Computed values

formula  space group  case  theory  remark  result
HfLi4Hg  C2/m  -  HISS  -  atomic volume 18.8 A^3/atom
VMo (110) surface  Pm-3m  12.9 Å slab  PET-MAD-S 1.6 (machine-learned potential)  -  surface energy 2.86 J/m²
Mg5Si3  I4/mcm  -  r2SCAN-L  -  density of states within about 0.4 eV of the Fermi energy 0.336 states/eV per atom
Ca2AgCu4As3  C222  -  r2SCAN  -  density of states within about 0.4 eV of the Fermi energy 0.284 states/eV per atom
Ra2Sn (111) surface  Fm-3m  14.7 Å slab  r2SCAN  -  CBM depth below vacuum 1.89 eV
LiN3  R-3m  -  HSE06  -  calculated band gap 5.12 eV
gamma2-Mn5Al8  R3m  -  r2SCAN+rVV10  -  density of states within about 0.4 eV of the Fermi energy 0.481 states/eV per atom; spin polarization near EF -25.44 %; largest atomic spin magnetic moment 3.356 μB
YbNiGa (001) surface  Pnma  3.7 Å slab  HSEsol  doubtful: it includes the strain energy of another functional's geometry  surface energy 1.04 J/m²
AuCu2In4 (100) surface  C2/m  10.7 Å slab  mBEEF  doubtful: it includes the strain energy of another functional's geometry  surface energy 0.84 J/m²
ordered In0.4Al0.2Ga0.4P0.8As0.2  Cm  -  PET-OMAD-S (machine-learned potential)  -  E_form -0.33 eV atom⁻¹
Y6Bi5Te (010) surface  C2/m  19.8 Å slab  r2SCAN+D3(BJ)  -  E_vac − EF 3.67 eV
HfAu5 (010) surface  Cmmm  6.0 Å slab  MS-PBEl  -  density of states within about 0.2 eV of the Fermi energy 0.742 states/eV per atom
Ta3W  P4/mmm  hafnium at the tungsten position, site fraction 1/8  optB88-vdW  -  density of states within about 0.4 eV of the Fermi energy 1.127 states/eV per atom
Y6GaSn2 (10-10) surface  P-62m  14.2 Å slab  HSE06  -  calculated band gap 0.00 eV
Ni2Zr3Ge4  C2/m  neutral zirconium monovacancy (8-fold site), simulation box of 27 atoms  PBEsol  -  density of states within about 0.4 eV of the Fermi energy 0.514 states/eV per atom
baddeleyite-type titania  P21/c  germanium at the oxygen position (3-fold site), Ge doping level: 6.25%  PBEsol  doubtful: the moment doesn't fit the electron count, so bands are partly filled on this k-mesh  net spin magnetisation per cell 1.037 μB; largest atomic spin magnetic moment 0.131 μB
Co2PtNi6  C2/m  -  PBEsol  -  density of states within about 0.4 eV of the Fermi energy 1.327 states/eV per atom; spin polarization near EF -63.07 %; largest atomic spin magnetic moment 1.737 μB
Cr2Al3  P4132  -  mBEEF  -  density of states within about 0.4 eV of the Fermi energy 0.718 states/eV per atom
mercury polonide  P3121  gallium at the mercury position, site fraction 1/12  HSE06  -  calculated largest Eg near the Fermi energy 0.212 eV; calculated HOMO-LUMO gap 0.000 eV
Ag3Cu (101) surface  P4/nmm  8.4 Å slab  EAM (force field)  -  surface energy 1.06 J/m²
InCdBr3  Pnma  (001) surface, 15.1 Å film  PET-OMat-S (machine-learned potential)  -  surface energy 0.04 J/m²
Ga3Al2PAs4  Cm  -  r2SCAN  -  cell parameter a 6.892 angstrom; lattice parameter b 19.91 angstrom; c lattice constant 3.980 angstrom
Mg2ZnSi (010) surface  Amm2  7.8 Å slab  PBEsol  -  E_vac − EF 4.06 eV
Mn2Fe9Co5  P4/mmm  -  PBEsol  -  density of states within about 0.4 eV of the Fermi energy 0.920 states/eV per atom; spin polarization near EF 4.05 %; largest atomic spin magnetic moment 2.534 μB